Calculated properties

Q: What does LAK on r2SCAN+rVV10 geometries give for 2H-MoTe₂ (P63/mmc) substitutionally doped with vanadium to 2.6×10²⁰ cm⁻³ (2% of the molybdenum sites) (bulk layered compound, periodic impurities in the neutral charge state, lattice vectors from r2SCAN+rVV10 before doping, SOC off) (remark: the same calculation in HSE06 missed its lab check; the sampled k-points may miss some valleys)?
A: The optical effective mass of the undoped host with the same number of holes in a jellium background is 1.14 m_e and the unscreened plasma energy of the undoped host at the same hole concentration with a jellium background is 0.561 eV.

Task: estimate the r2SCAN on HSE06 geometries result for Mn on Al's site in wurtzite AlN (P63mc) (charge +1, spin 3/2, about Cs symmetry, nucleus: Al with 4 N at 1.87 to 1.89 Å, 3.16 Å from the atom with the most spin, mean of 2 alike) (remark: the isotropic part lacks core polarization).
Answer: a_iso(²⁷Al) 6.73 MHz and ²⁷Al dipolar hyperfine coupling b (A∥ = a_iso + 2b) 0.83 MHz

Q: What does r2SCAN+rVV10 on rescaled rev-vdW-DF2 geometries give for a single Mo_Si substitutional defect in the first atomic layer of C54-TiSi₂(131) with mixed Si/Ti termination (cell edges a₀ < b₀ < c₀) (remark: the same calculation in rev-vdW-DF2 missed its lab check on pure metals)?
A: The substitutional formation energy E_form (Mo supplied by solid molybdenum, Si removed to solid silicon) is 1.79 eV and the energy change on moving the impurity to this site from an equivalent site 4.6 Å below the surface is 0.03 eV.

Q: What does r2SCAN+rVV10 give for Pca2₁ ZrO₂ with 12.5% Gd on cation sites, compensated by vacancies on 3.12% of O sites (ε_biax = +2%, (001) film, one Zr₂₈Gd₄O₆₂ SQS, monodomain, axes: 1 long, 3 along P (P = 0 in fluorite)) (remark: not checked against measurements; a more distorted form of the stress-free polar phase is lower)?
A: The substrate-clamped piezoelectric constant d33,f in the out-of-plane direction is -5.51 pm/V.

Q: What does HSE06 hybrid DFT give for interstitial B in α-quartz SiO2 (P3221) (net spin 1 μB at charge +2 and 0 μB at charge +1, in a metastable form at charge +1) (remark: one charge is never the lowest (negative U); such energies were too low in their lab check)?
A: The vertical emission energy for radiative capture of an electron by the defect in charge state +2 is 1.75 eV, the E_opt (vertical), electron photoionization to the conduction band from charge +1 is 7.38 eV, the vertical transition energy for radiative hole capture, initial charge state +1 is 0.44 eV and the vertical valence-band-to-defect transition energy, initial charge +2 is 6.07 eV.

Q: What does collision-limit rate theory on r2SCAN-D4//ωB97X-D3(BJ) give for the gas-phase ligand exchange Ta(CH3)Cl4 + Al(CH3)3 → Ta(CH3)2Cl3 + Al(CH3)2Cl (remark: not checked against measurements; no saddle was found, and the real rate may be far lower)?
A: The decadic logarithm of an upper limit on the reaction rate constant in cm³ per molecule per second at 100 °C in the high-pressure limit is -9.5, the decadic logarithm of an upper limit on the reaction rate constant in cm³ per molecule per second at 200 °C in the high-pressure limit is -9.5, the decadic logarithm of an upper limit on the reaction rate constant in cm³ per molecule per second at 300 °C in the high-pressure limit is -9.5 and the decadic logarithm of an upper limit on the reaction rate constant in cm³ per molecule per second at 400 °C in the high-pressure limit is -9.4.

Task: estimate the r2SCAN+rVV10//rev-vdW-DF2 result for the WSi₂(112) surface reaction WOF₄* → WOF₃* + F* (tetragonal structure, Si-terminated slab, 14.5 at./nm² of preadsorbed F) (surface cell area 1.24 nm²) (remark: the same calculation in rev-vdW-DF2 missed its lab check on clean surfaces' barriers; the layer has a lower arrangement that the search missed; the surface itself rearranges; the layer rearranges into a higher form than its reference, and a lower one may exist; may include a further rebuilding of the surface; it binds differently on the clean surface; the clean surface's value is doubtful).
Answer: difference in gas-referenced transition-state energy between the covered and clean surfaces (covered − clean) 2.18 eV

Task: estimate the RPBE//rev-vdW-DF2 result for the reaction Rh(acac)(cod)* → Rh(cyclo[CCH2CH2CHCHCH2CH2CH])(acac)* + H* on Rh(211) precovered with 5.6 CH3 per nm² (1.78 nm² cell, acac: acetylacetonate, cod: 1,5-cyclooctadiene) (remark: the clean surface was searched harder than the layer; it binds differently on the clean surface).
Answer: difference in gas-referenced transition-state energy between the covered and clean surfaces (covered − clean) 3.69 eV

Q: What does HSE06-D3(BJ)//r2SCAN+rVV10 give for the reaction O-H* + Ti(C5Me5)(OMe)3 → O-Ti(C5Me5)(OMe)2* + MeOH (first ligand exchange) on α-Al₂O₃(0001) hydroxylated to 15.3 bridging OH/nm² (1.37 nm² supercell)?
A: The calculated thin-slab band gap including surface states before the reaction is 5.60 eV, the highest occupied orbital energy E_HOMO of the unreacted slab (vacuum level at zero) is -6.36 eV, the vacuum-aligned lowest empty level of the slab before the surface reaction is -0.76 eV and the calculated thin-slab band gap with surface states for the activated complex is 3.69 eV.

Q: What does r2SCAN-D4/SMD//B3LYP-D4 give for Sc-O bond scission by aqueous HF₂⁻ in Sc(OH)₂(H₂O)-OSi(OH)₃ (a model cluster for Sc silicate) (with 3 extra explicit water molecules and 1 M etchant, route where the new group first attaches to the metal) (remark: this method missed its lab check; includes the metal's uptake of water; the metal may hold too few waters; forms with a further bridge, which can be much lower, were left out)?
A: The ΔG of INT3 vs. separated reactants (bond intact, new ligand other than H2O on the metal, 25 °C) is -100.5 kJ/mol, the relative Gibbs energy of TS4 (Sc-O bond breaking, 25 °C, separated reactants set to zero) is -79.5 kJ/mol and the ΔG of the product complex vs. separated reactants (25 °C) is -103.7 kJ/mol.

Q: What does HSE06 (relaxed in HSE06) + transition-state theory with r2SCAN prefactors give for Cl at an interstitial site in amorphous Ga-Zn oxide (Ga:Zn = 1:1 at. ratio) (averaged across sites) (remark: a learned potential made the glass; not checked against measurements; a lower hop is often missed; one hop doesn't show how mobile it is)?
A: The log10 of the lowest-barrier hop rate per second, charge -1, Cl moving to another site, at 100 °C is -5.5, the log10 of the lowest-barrier hop rate per second, charge -1, Cl moving to another site, at 250 °C is -0.3 and the log10 of the lowest-barrier hop rate per second, charge -1, Cl moving to another site, at 400 °C is 2.6.

Task: estimate the optB88-vdW on rev-vdW-DF2 geometries result for an ordered monolayer of the silanetriol C4H12O3Si (O-H* + R-Si(OH)3 → O-Si(OH)2R* + H2O, R = butyl) on hydroxylated m-ZrO₂(1̄11), 4.5 bridging OH groups per nm² (2.25 × 10¹⁴ molecules/cm², 1 per cell) (remark: not checked against measurements; the silanes aren't cross-linked; protons moved, so the layer isn't quite the equation's product; includes a rearrangement of the surface).
Answer: SAM formation energy per molecule vs the unfunctionalized surface and gas-phase precursor (negative if exothermic) -1.94 eV

Q: What does DD-RSH-CAM give for a Cr substitutional on Zr in zircon-type O₄SiZr (remark: this charge state isn't settled)?
A: The shortest Cr–O bond length, q = +2 is 1.93 Å, the chromium displacement from the lattice site in the +2 charge state is 0.28 Å, the shortest Cr–O bond length, q = +1 is 1.94 Å, the chromium displacement from the lattice site in the +1 charge state is 0.28 Å, the shortest Cr–O bond length, q = -1 is 1.97 Å and the chromium displacement from the lattice site in the -1 charge state is 0.39 Å.

Task: estimate the TASK result for an O vacancy with 2 N in place of 2 O beside it near the interface of amorphous Al2O3 on amorphous SiO2 (0.6 Å into the amorphous Al2O3 from interface 1) (remark: one site in one model; a metastable level in HSE06; a nearby site is lower; a lower state of another sort isn't counted; includes a wider rearrangement of the stack; the same calculation in HSE06 missed its lab check).
Answer: Et − Ev (+2/+1), a-Al₂O₃ 1.89 eV

Q: What does PBEsol ΔSCF on r2SCAN+rVV10 geometries give for a surface Ta atom (bonded to H and 10 Ta; 0.1 Å above the adsorbate-free surface's top heavy atom) beside reacted AlMe2Cl (split into C2H5Al (on Ta), H (on Ta) and Cl (on Ta)) on uncovered (110) face of tantalum (at a coverage of 0.81/nm²) (remark: its lab check passed, but had no case like this; other products may be lower)?
A: The Ta 4f7/2 binding energy (referenced to the Fermi level, calibrated to one measured line) is 22.16 eV and the EB(Ta 4f7/2) − EB(substrate Ta 4f7/2) is 0.59 eV.

Task: estimate the r2SCAN meta-GGA result for a Ga vacancy with added 3 H near the interface of amorphous Al₂O₃ on amorphous InGaZnO₄ (2.2 Å into the a-InGaZnO₄ from interface 1) (remark: one site in one model; includes a wider rearrangement of the stack; the passivant doesn't stay bonded at the defect; the defect moves or rebonds away from this site; its depth differs with its charge; not checked against measurements).
Answer: E_bind(3 H) referenced to free atoms, positive for binding, q = 0 for both initial and final states 13.54 eV

Task: estimate the r2SCAN meta-GGA result for an In atom (with a share of the trapped electrons; neighbours O at 2.08, 2.12, 2.17, 2.26 and 2.28 Å; nearest metal In at 2.71 Å; 2.68 Å from the defect) at interstitial H (charge -1; as a hydroxyl; nearest metals In at 2.4 Å, Ga at 2.6 Å, In at 2.6 Å, In at 2.7 Å and In at 2.8 Å) in a-In-Ga-O (cation ratio In:Ga = 3:1) (remark: a learned potential made the glass; it may ionize in a larger cell; metals trap two of the electrons, and in HSE06 such forms are almost never as stable as charge +1).
Answer: s-electron gain inside the atomic sphere vs. the same atom with no defect 0.05

Task: estimate the PBE0-D3(BJ)//ωB97X-D3(BJ) result for the gas-phase dissociation Se(NH2)(OtBu) → Se(OtBu) + NH2 (remark: not checked against measurements).
Answer: energy required to break the bond at T = 0 K 2.51 eV

Q: What does transition-state theory on r2SCAN+rVV10 with PBEsol's prefactor give for a single Ag adatom at a B step (with a triangular microfacet) of Ru(0001) (remark: this method missed its lab check on barriers; the slab's magnetism may be an artefact; only a scale, as the barrier is under 3 kT)?
A: The hop frequency per pathway on the terrace at 25 °C is 6e+10 s⁻¹, the hop frequency per pathway on the terrace at 100 °C is 1.1e+11 s⁻¹, the hop frequency per pathway on the terrace at 250 °C is 2.2e+11 s⁻¹ and the hop frequency per pathway on the terrace at 400 °C is 3.2e+11 s⁻¹.

Q: What does DFT (PBEsol) give for a W substitutional on Si in 3C-CSi (F4̄3m, #216) (charge state 0, 2 unpaired spins) (remark: from a small supercell, whose images affect the defect strongly; the force constants are rough; sensitive to a small gap between the defect's levels)?
A: The isotropic on-site force constant of W is 22.0 eV/Å².

Task: estimate the r2SCAN meta-GGA result for a Pt substitutional on Ti in rutile O₂Ti (spin-polarized, total moment 1 μB at charge state +1 and 0 μB at charge state 0) (remark: depends on the cell's size; such barriers missed their lab check, and real ones can be far lower).
Answer: electron capture barrier Eb (classical, CCD, initial charge state q = +1) 0.81 eV

Q: What does RPBE//r2SCAN+rVV10 give for the reaction Ag* + Cl* + HCOOH(g) → Ag vacancy + Ag(HCOO)(g) + HCl(g) at a top Ag atom (originally bonded to 4 Cl) on AgCl (100) (1.81 nm² surface cell) (remark: r2SCAN+rVV10 missed its lab check on which materials etch; the whole slab distorted, so it may not be the real surface)?
A: The energy of the overall reaction per atom removed is 1.60 eV.

Task: estimate the HSE06 hybrid DFT result for a gallium vacancy near the interface of HfO₂ with the (0001) surface of GaN (d = 1.6 Å from interface 2 into GaN, (0001̄) N-face of GaN abutting HfO₂, NN: 4 N) (remark: one site in one model).
Answer: integrated spin density in charge state +2 1 μ_B, d_min(N–N) across the vacancy, q = +2 1.16 Å and maximum on-site spin moment from Hirshfeld partitioning, on N, charge state +2 0.45 μ_B

Q: What does rev-vdW-DF2 give for Hf(N(CH3)2)3(NH3)Cp adsorbed on Hf/N-terminated HfN(100) (remark: some starts fell apart, so it may be short-lived)?
A: The length of the longest C-C bond within the adsorbed species is 1.43 Å.

Q: What does DFT (PBEsol) give for iridium atoms randomly occupying tungsten lattice sites in W (Im3̄m, #229) (c = 12.0/100 per lattice site)?
A: The smallest nearest-neighbour separation between iridium atoms is 2.71 Å, the shortest Ir–W distance is 2.53 Å and the smallest nearest-neighbour separation between tungsten atoms is 2.58 Å.

Task: estimate the RPBE//rev-vdW-DF2 result for dissociation of adsorbed AlClI₂ into AlClI* and I* on Al-terminated ZrAl₃(110) (D0₂₃ structure) (remark: this method puts whole depositions too far uphill).
Answer: surface reaction energy ΔE, each adsorbate in its own cell -0.26 eV

Q: What does DFT (PBEsol) give for Pca2₁ Hf₀.₅Zr₀.₅O₂ with 6.25% Gd on cation sites, compensated by vacancies on 1.56% of O sites (film orientation (001), biaxial strain +2%, one Hf₁₅Zr₁₅Gd₂O₆₃ SQS, switching path: uniform, via Pbcm, oxygen through the cation planes) (remark: not checked against measurements)?
A: The switching barrier Eb is 151.0 meV per formula unit, the ΔE between final and initial polarization states, E_final − E_initial, with dopants kept on their original sites is 4.7 meV per formula unit and the switched charge density along c divided by two (Ps) is 68.6 μC/cm².

Q: What does HSE06 hybrid DFT give for Ge on La's site next to Ge on La's site in hexagonal La2O3 (P-3m1) (in its lowest form at each charge) (remark: not checked against measurements)?
A: The trace of the relaxation volume tensor for q = -2, EF at the VBM is 12.8 Å^3, the relaxation volume in charge state -2 with the Fermi level at the conduction band minimum is 11.1 Å^3, the rate of change of the formation energy with equibiaxial tensile strain in (001), charge -2, Fermi level at the top of the valence band is -83 meV/%, the strain derivative of the defect formation energy for uniaxial stress along [100] (tensile strain positive), charge state -2, EF at the VBM, minimum over defect orientations is -76 meV/% and the max. dE_f/dε over orientations (uniaxial stress ∥ [100], tensile ε > 0, q = -2, EF = E_VBM) is 45 meV/%.

Task: estimate the HSE06 on r2SCAN geometries result for a Zn atom (neighbours O at 1.93, 1.94 and 2.00 Å; H at 1.69 Å; nearest metal Ga at 2.90 Å; 1.69 Å from the defect) at interstitial H (charge -1; as H on metal; nearest metals Zn at 1.7 Å, Ga at 1.8 Å, Ga at 2.7 Å, Zn at 2.8 Å and Zn at 3.0 Å) in a-Ga-Zn-O (cation ratio Ga:Zn = 1:2) (remark: such values missed their lab check; a learned potential made the glass; usually not the lowest form at this charge; includes a lasting rearrangement of the glass).
Answer: QCC C_Q for Zn-67 12.3 MHz and ηQ 0.84

Task: estimate the HSE06 on r2SCAN geometries result for Zn-doped 4H-SiC (P6₃mc, 3.0×10²¹ cm⁻³, 6.25% of Si sites substituted) (r2SCAN cell dimensions of the dopant-free crystal, periodic neutral dopants, h site 4-fold coordinated by C, local point group 3m, spin-orbit effects excluded) (remark: not checked against measurements; another form is close in energy, and other methods may prefer it; its carriers are neither clearly free nor bound; the valence band edge is ill-defined).
Answer: calculated mean energy of the second-lowest minority-spin in-gap impurity band relative to the VBM 0.70 eV, calculated lower band edge of the second-lowest minority-channel impurity band in the gap above EV 0.08 eV, calculated upper band edge of the second-lowest minority-spin defect band in the gap, relative to the valence band top 1.13 eV, filling fraction of the second-lowest in-gap impurity band in the minority-spin channel 14 %, Zn-projected weight of the second-lowest minority-spin IB in the gap 18 % and weight of the second-lowest minority-spin in-gap impurity band on the atoms neighboring Zn 57 %

Task: estimate the r2SCAN meta-GGA result for a Zn atom (bonded to 4 O; 3.53 Å from the defect) at two interstitial H from a split H2 (charge 0; as one H on metal and a hydroxyl; the metals nearest to either H are Zn at 1.6 Å, Zn at 1.7 Å, Zn at 2.5 Å, Zn at 2.5 Å and In at 2.7 Å) in a-In-Zn-O (cation ratio In:Zn = 1:3) (remark: such values missed their lab check; a learned potential made the glass; includes a lasting rearrangement of the glass).
Answer: QCC C_Q for Zn-67 -18.8 MHz and ηQ 0.42

Task: estimate the r2SCAN molecular dynamics result for the recoil ejection of O from the surface of initially bare Cu(111), then modified (added O: 9.1 per nm²) (kick along the outward normal to the O atom, which has 4 O-Cu bonds to the surface and lies 1.45 Å below the highest atom, 0.66 nm² cell at 0 K) (remark: this method missed its lab check on differences between elements' cohesive energies; from the kinematics of one elastic head-on hit from behind, so not a sputtering threshold).
Answer: kinematic minimum of the He ion energy for producing the threshold recoil 11.1 eV, kinematic minimum of the Ne ion energy for producing the threshold recoil 7.22 eV, kinematic minimum of the Ar ion energy for producing the threshold recoil 8.72 eV, kinematic minimum of the Kr ion energy for producing the threshold recoil 13.2 eV, kinematic minimum of the Xe ion energy for producing the threshold recoil 18.4 eV and threshold incident electron energy Eth for knock-on ejection 49.5 keV